According to r²SCAN+rVV10, an Nb_6 cluster adsorbed on the α-cristobalite SiO$_2$(101) surface at a coverage of 4.9 single silanols/nm² (best structure from the search, no reaction with the substrate) (remark: this method missed its lab check; rests on an intact structure that is metastable against reacting with the surface) has an E$_b$ = [n E$_{adatom}$/slab − E$_{cluster}$/slab − (n − 1) E$_{slab}$]/n of 3.07 eV, an energy per atom above the bulk-metal reference of 2.65 eV, an E$_b$ = (E$_{slab}$ + n E$_{atom}$ − E$_{cluster}$/slab)/n of 4.11 eV, a fragmentation energy into adsorbed clusters of 4 and 2 atoms of 5.06 eV and a fragmentation energy into adsorbed clusters of 3 and 3 atoms of 5.41 eV.

At the rev-vdW-DF2 level, Pt2 adsorbed on clean wurtzite ZnO(10-10) (best structure from the search, no reaction with the substrate) (remark: the same calculation in r2SCAN+rVV10 missed its lab check; the intact adatom is only metastable) shows an E$_b$ = [n E$_{adatom}$/slab − E$_{cluster}$/slab − (n − 1) E$_{slab}$]/n of 0.52 eV and an energy to remove one atom from the cluster as an isolated adatom of 1.04 eV.

According to r²SCAN+rVV10, Mg_3 adsorbed on bare NiSi(010) in the Pnma setting with b as the shortest cell edge (best structure from the search, no reaction with the substrate) (remark: this method missed its lab check; the thin slab distorts; the surface is metastable, as it has a lower form) has an E$_b$ = [n E$_{adatom}$/slab − E$_{cluster}$/slab − (n − 1) E$_{slab}$]/n of -0.02 eV, an energy to remove one atom from the cluster as an isolated adatom of -0.02 eV, an energy per atom above the bulk-metal reference of -0.85 eV and an E$_b$ = (E$_{slab}$ + n E$_{atom}$ − E$_{cluster}$/slab)/n of 2.67 eV.

At the RPBE level, a cluster of 3 Nb atoms on the clean W termination of WC(0001) (best structure from the search, no reaction with the substrate) (remark: the same calculation in r2SCAN+rVV10 missed its lab check) shows an E$_b$ = [n E$_{adatom}$/slab − E$_{cluster}$/slab − (n − 1) E$_{slab}$]/n of 0.38 eV, an energy to remove one atom from the cluster as an isolated adatom of 0.62 eV, an energy per atom above the bulk-metal reference of 0.65 eV and an E$_b$ = (E$_{slab}$ + n E$_{atom}$ − E$_{cluster}$/slab)/n of 5.73 eV.

According to r²SCAN+rVV10, a 6-atom Fe cluster on TiN(111), with a full layer of NH in the places of the next N (lowest form found, unreacted with the surface) (remark: this method missed its lab check; rests on an intact structure that is metastable against reacting with the surface; an idealized termination) has an E$_b$ = [n E$_{adatom}$/slab − E$_{cluster}$/slab − (n − 1) E$_{slab}$]/n of 0.19 eV, an energy to remove one atom from the cluster as an isolated adatom of 0.58 eV, an energy per atom above the bulk-metal reference of 1.82 eV, an E$_b$ = (E$_{slab}$ + n E$_{atom}$ − E$_{cluster}$/slab)/n of 3.06 eV, a fragmentation energy into adsorbed clusters of 4 and 2 atoms of 0.35 eV and a fragmentation energy into adsorbed clusters of 3 and 3 atoms of 0.16 eV.

At the r²SCAN+rVV10 level, a 2-atom Sb cluster on Pt(111) (lowest form found, unreacted with the surface) (remark: this method missed its lab check; the program warned about an electronic state) shows an E$_b$ = [n E$_{adatom}$/slab − E$_{cluster}$/slab − (n − 1) E$_{slab}$]/n of -0.26 eV, an energy to remove one atom from the cluster as an isolated adatom of -0.52 eV and an E$_b$ = (E$_{slab}$ + n E$_{atom}$ − E$_{cluster}$/slab)/n of 4.78 eV.

At the HSE06+D3(BJ)//r²SCAN+rVV10 level, a 6-atom Zn cluster on monolayer MoS2 (lowest form found, unreacted with the surface) (remark: the same calculation in r2SCAN+rVV10 missed its lab check; a larger cell may hold a lower, longer shape) shows an E$_b$ = [n E$_{adatom}$/slab − E$_{cluster}$/slab − (n − 1) E$_{slab}$]/n of 0.19 eV, an E$_b$ = (E$_{slab}$ + n E$_{atom}$ − E$_{cluster}$/slab)/n of 0.61 eV and a fragmentation energy into adsorbed clusters of 4 and 2 atoms of 0.95 eV.

At the rev-vdW-DF2 level, cluster of 3 Al atoms on Si(111) terminated by a single H on each top Si atom (best structure from the search, no reaction with the substrate) (remark: the same calculation in r2SCAN+rVV10 missed its lab check; the intact adatom is only metastable; rests on an intact structure that is metastable against reacting with the surface; the flat form may be barely stable, or a saddle; the flat form isn't level) shows an E$_b$ = [n E$_{adatom}$/slab − E$_{cluster}$/slab − (n − 1) E$_{slab}$]/n of 0.60 eV and an energy to remove one atom from the cluster as an isolated adatom of 0.98 eV.

According to r²SCAN+rVV10, the RuAl(110)-supported Pt_6 cluster (bare support) (best structure from the search, no reaction with the substrate) (remark: this method missed its lab check; a larger cell may hold a lower, longer shape; the program warned about an electronic state; the slab's magnetism may be an artefact) has an E$_b$ = [n E$_{adatom}$/slab − E$_{cluster}$/slab − (n − 1) E$_{slab}$]/n of 0.23 eV, an energy to remove one atom from the cluster as an isolated adatom of 0.33 eV, an energy per atom above the bulk-metal reference of 0.04 eV, an E$_b$ = (E$_{slab}$ + n E$_{atom}$ − E$_{cluster}$/slab)/n of 6.07 eV, a fragmentation energy into adsorbed clusters of 4 and 2 atoms of 0.82 eV and a fragmentation energy into adsorbed clusters of 3 and 3 atoms of 0.34 eV.

At the PBEsol level, the TiC(100)-supported Nb_3 cluster (bare support) (best structure from the search, no reaction with the substrate) (remark: the same calculation in r2SCAN+rVV10 missed its lab check; rests on an intact structure that is metastable against reacting with the surface) shows an E$_b$ = [n E$_{adatom}$/slab − E$_{cluster}$/slab − (n − 1) E$_{slab}$]/n of 0.86 eV, an energy to remove one atom from the cluster as an isolated adatom of 1.61 eV and an energy per atom above the bulk-metal reference of 1.41 eV.

According to HSE06+D3(BJ)//r²SCAN+rVV10, a cluster of 4 platinum atoms on hydroxylated monoclinic HfO$_2$(-111) with 2.3 terminal OH per nm² and 2.3 bridging OH per nm² (best structure from the search, no reaction with the substrate) (remark: the same calculation in r2SCAN+rVV10 missed its lab check) has an E$_b$ = [n E$_{adatom}$/slab − E$_{cluster}$/slab − (n − 1) E$_{slab}$]/n of 0.33 eV and an E$_b$ = (E$_{slab}$ + n E$_{atom}$ − E$_{cluster}$/slab)/n of 3.86 eV.

At the r²SCAN+rVV10 level, the RuO$_2$(110)-supported Pd_6 cluster (bare support) (best structure from the search, no reaction with the substrate) (remark: this method missed its lab check; the slab's magnetism may be an artefact) shows an E$_b$ = [n E$_{adatom}$/slab − E$_{cluster}$/slab − (n − 1) E$_{slab}$]/n of 0.80 eV, an energy to remove one atom from the cluster as an isolated adatom of 0.55 eV, an E$_b$ = (E$_{slab}$ + n E$_{atom}$ − E$_{cluster}$/slab)/n of 3.41 eV, a fragmentation energy into adsorbed clusters of 4 and 2 atoms of 1.41 eV and a fragmentation energy into adsorbed clusters of 3 and 3 atoms of 1.53 eV.